DFT results

With BEEF-vdW, we obtain for a copper-on-tin substitution (Cu_Sn) in pyrochlore Sn2La2O7 (1 in 8) (remark: doubtful: it includes the strain energy of another functional's geometry) a substitutional energy of 5.80 eV.

With DFT-PBEsol, we obtain for a La5As4Bi(110) slab (I4/mmm) (12.4 Å film) a WF of 3.77 eV.

Calculations on Ru2MgGe2 (P4/mbm) with BEEF-vdW yield a mean density of states in a window of roughly ±0.4 eV centred on EF of 0.389 states/eV per atom.

Calculations on BiMgBaH (P3m1) with DFT-PBEsol yield an average electron effective mass of 0.26 m₀.